MACE-MPA-0 (machine-learned potential) gives ThAu (space group Cmcm) a volume of 26 Å³ per atom.